DFT results

With PBEsol+D3(BJ), we obtain for K2NiF4-type Ca2SiO4(100) (film thickness 8.9 Å) an electron affinity χ of 1.57 eV.